Simulation summary

InAlP2 (space group P-4m2) in which Mg replaces 6.25% of the In atoms (6.8×10²⁰ cm⁻³) (ordered alloy, periodic array of neutral dopants, at the undoped r2SCAN lattice, no spin-orbit coupling) was studied in r²SCAN (remark: the same calculation in HSE06 missed its lab check), where its optical effective mass of the holes equals 0.695 m_e and its unscreened plasma energy equals 1.16 eV. crystalline AlSb (F-43m) containing 6.25 Be_Al impurities per hundred Al sites (1.1×10²¹ cm⁻³) (periodic array of neutral dopants, at the undoped r2SCAN+rVV10 lattice, no spin-orbit coupling) was studied in TASK on r2SCAN geometries (remark: the same calculation in HSE06 missed its lab check), where its optical effective mass of the holes equals 0.431 m_e and its unscreened plasma energy equals 1.85 eV. Within LAK on r2SCAN geometries, crystalline BAs (F-43m) containing 3.12 Mg_B impurities per hundred B sites (1.1×10²¹ cm⁻³) (periodic array of neutral dopants, at the undoped r2SCAN lattice, no spin-orbit coupling) (remark: the same calculation in HSE06 missed its lab check; the mass is rough, as the band is strongly mixed) is found to have an optical effective mass of the holes of 0.417 m_e and a unscreened plasma energy of 1.94 eV. InAlP2 (space group P-4m2) in which Cd replaces 3.12% of the Al atoms (3.4×10²⁰ cm⁻³) (ordered alloy, periodic array of neutral dopants, at the undoped r2SCAN lattice, no spin-orbit coupling) was studied in r²SCAN (remark: the same calculation in HSE06 missed its lab check), where its optical effective mass of the holes equals 0.619 m_e and its unscreened plasma energy equals 0.871 eV. Within LAK on r2SCAN geometries, AlP (F-43m) with Be on 1.56% of the Al sites (3.8×10²⁰ cm⁻³) (periodic array of neutral dopants, at the undoped r2SCAN lattice, no spin-orbit coupling) (remark: the same calculation in HSE06 missed its lab check) is found to have an optical effective mass of the holes of 0.688 m_e and a unscreened plasma energy of 0.873 eV. Cu-substituted CdTe (F-43m, 3.12% Cu occupancy on the Cd site, 4.5×10²⁰ cm⁻³) (periodic array of neutral dopants, at the undoped r2SCAN+rVV10 lattice, no spin-orbit coupling) was studied in r²SCAN (remark: the same calculation in HSE06 missed its lab check; the mass is rough, as the band is strongly mixed), where its optical effective mass of the holes equals 0.677 m_e and its unscreened plasma energy equals 0.959 eV. Within LAK on r2SCAN geometries, N-substituted ZnTe (F-43m, 1.56% N occupancy on the Te site, 2.8×10²⁰ cm⁻³) (periodic array of neutral dopants, at the undoped r2SCAN+rVV10 lattice, no spin-orbit coupling) (remark: the same calculation in HSE06 missed its lab check) is found to have an optical effective mass of the holes of 0.536 m_e and a unscreened plasma energy of 0.846 eV.